DFT results

gaseous NbCl, name: niobium monochloride by binary-encounter-Bethe (BEB) theory on Hartree-Fock orbitals with an ωB97M-V threshold (remark: not checked against measurements; Hartree-Fock's electronic state may differ from DFT's) => peak total electron-impact ionization cross section 9.17 Å², electron energy at the peak of the ionization cross section 61 eV
gaseous Ru(CO)(N2), name: carbonyl(dinitrogen)ruthenium by binary-encounter-Bethe (BEB) theory on Hartree-Fock orbitals with an ωB97M-V threshold (remark: not checked against measurements; Hartree-Fock's electronic state may differ from DFT's) => peak total electron-impact ionization cross section 11.6 Å², electron energy at the peak of the ionization cross section 83 eV
gaseous SiPh, name: phenylsilicon by binary-encounter-Bethe (BEB) theory on Hartree-Fock orbitals with an ωB97M-V threshold (remark: not checked against measurements) => peak total electron-impact ionization cross section 16.4 Å², electron energy at the peak of the ionization cross section 66 eV
gaseous AlMe3(OH2), name: aquatrimethylaluminium by binary-encounter-Bethe (BEB) theory on Hartree-Fock orbitals with an ωB97M-V threshold (remark: not checked against measurements) => peak total electron-impact ionization cross section 14.8 Å², electron energy at the peak of the ionization cross section 70 eV
gaseous ZrCl2(NEtMe), name: dichloro(ethylmethylamido)zirconium by binary-encounter-Bethe (BEB) theory on Hartree-Fock orbitals with an ωB97M-V threshold (remark: not checked against measurements; Hartree-Fock's electronic state may differ from DFT's) => peak total electron-impact ionization cross section 20.4 Å², electron energy at the peak of the ionization cross section 73 eV
gaseous CH, name: methylidyne by binary-encounter-Bethe (BEB) theory on Hartree-Fock orbitals with an ωB97M-V threshold => peak total electron-impact ionization cross section 2.53 Å²
gaseous GaCl(AsH3), name: (arsine)chlorogallium by binary-encounter-Bethe (BEB) theory on Hartree-Fock orbitals with an ωB97M-V threshold (remark: not checked against measurements) => peak total electron-impact ionization cross section 11.8 Å², electron energy at the peak of the ionization cross section 62 eV
gaseous GeO, name: germanium monoxide by binary-encounter-Bethe (BEB) theory on Hartree-Fock orbitals with an ωB97M-V threshold => peak total electron-impact ionization cross section 4.73 Å²
gaseous AlMe(OH2), name: aqua(methyl)aluminium by binary-encounter-Bethe (BEB) theory on Hartree-Fock orbitals with an ωB97M-V threshold (remark: not checked against measurements) => peak total electron-impact ionization cross section 9.79 Å², electron energy at the peak of the ionization cross section 58 eV
gaseous BH(NMe3), name: hydrido(trimethylamine)boron by binary-encounter-Bethe (BEB) theory on Hartree-Fock orbitals with an ωB97M-V threshold (remark: not checked against measurements; a ground state's spin is unsure) => peak total electron-impact ionization cross section 13.7 Å², electron energy at the peak of the ionization cross section 68 eV
gaseous NbF5(PH3), name: pentafluoro(phosphine)niobium by binary-encounter-Bethe (BEB) theory on Hartree-Fock orbitals with an ωB97M-V threshold (remark: not checked against measurements; Hartree-Fock's electronic state may differ from DFT's) => peak total electron-impact ionization cross section 11.5 Å², electron energy at the peak of the ionization cross section 106 eV
gaseous Ni(CO)3(PMe3), name: tricarbonyl(trimethylphosphine)nickel by binary-encounter-Bethe (BEB) theory on Hartree-Fock orbitals with an ωB97M-V threshold (remark: not checked against measurements; its ionization threshold is unsure; Hartree-Fock's electronic state may differ from DFT's) => peak total electron-impact ionization cross section 21.6 Å², electron energy at the peak of the ionization cross section 92 eV
gaseous InOCl, name: chlorooxoindium by binary-encounter-Bethe (BEB) theory on Hartree-Fock orbitals with an ωB97M-V threshold (remark: not checked against measurements) => peak total electron-impact ionization cross section 8.86 Å², electron energy at the peak of the ionization cross section 80 eV
gaseous SnH3(SH), name: trihydrido(sulfanyl)tin by binary-encounter-Bethe (BEB) theory on Hartree-Fock orbitals with an ωB97M-V threshold (remark: not checked against measurements) => peak total electron-impact ionization cross section 9.27 Å², electron energy at the peak of the ionization cross section 58 eV
gaseous GaCl2I, name: dichloroiodogallium by binary-encounter-Bethe (BEB) theory on Hartree-Fock orbitals with an ωB97M-V threshold (remark: not checked against measurements) => peak total electron-impact ionization cross section 13.3 Å², electron energy at the peak of the ionization cross section 66 eV
gaseous Au(NH3), name: amminegold by binary-encounter-Bethe (BEB) theory on Hartree-Fock orbitals with an ωB97M-V threshold (remark: not checked against measurements; Hartree-Fock's electronic state may differ from DFT's) => peak total electron-impact ionization cross section 9.96 Å², electron energy at the peak of the ionization cross section 71 eV
gaseous Si(allyl)Me3, name: (allyl)trimethylsilane by binary-encounter-Bethe (BEB) theory on Hartree-Fock orbitals with an ωB97M-V threshold (remark: not checked against measurements) => peak total electron-impact ionization cross section 19.3 Å², electron energy at the peak of the ionization cross section 72 eV
gaseous ZrF4(CO), name: carbonyltetrafluorozirconium by binary-encounter-Bethe (BEB) theory on Hartree-Fock orbitals with an ωB97M-V threshold (remark: not checked against measurements; its ionization threshold is unsure; Hartree-Fock's electronic state may differ from DFT's) => peak total electron-impact ionization cross section 9.23 Å², electron energy at the peak of the ionization cross section 119 eV
gaseous SBr2, name: sulfur dibromide by binary-encounter-Bethe (BEB) theory on Hartree-Fock orbitals with an ωB97M-V threshold (remark: not checked against measurements) => peak total electron-impact ionization cross section 11.2 Å², electron energy at the peak of the ionization cross section 62 eV
gaseous n-C3F7OCH3, name: heptafluoropropyl methyl ether by binary-encounter-Bethe (BEB) theory on Hartree-Fock orbitals with an ωB97M-V threshold => peak total electron-impact ionization cross section 14.0 Å²
gaseous Mo(NtBu)2H, name: bis(tert-butylimido)hydridomolybdenum by binary-encounter-Bethe (BEB) theory on Hartree-Fock orbitals with an ωB97M-V threshold (remark: not checked against measurements; Hartree-Fock's electronic state may differ from DFT's) => peak total electron-impact ionization cross section 29.4 Å², electron energy at the peak of the ionization cross section 76 eV
gaseous TiCp(OH)3, name: (cyclopentadienyl)trihydroxotitanium by binary-encounter-Bethe (BEB) theory on Hartree-Fock orbitals with an ωB97M-V threshold (remark: not checked against measurements; Hartree-Fock's electronic state may differ from DFT's) => peak total electron-impact ionization cross section 18.4 Å², electron energy at the peak of the ionization cross section 84 eV
gaseous Ru(cod), name: (1,5-cyclooctadiene)ruthenium by binary-encounter-Bethe (BEB) theory on Hartree-Fock orbitals with an ωB97M-V threshold (remark: not checked against measurements; Hartree-Fock's electronic state may differ from DFT's) => peak total electron-impact ionization cross section 27.4 Å², electron energy at the peak of the ionization cross section 72 eV
gaseous GaMe(Me-amd), name: (N,N'-dimethylacetamidinato)(methyl)gallium by binary-encounter-Bethe (BEB) theory on Hartree-Fock orbitals with an ωB97M-V threshold (remark: not checked against measurements) => peak total electron-impact ionization cross section 20.0 Å², electron energy at the peak of the ionization cross section 76 eV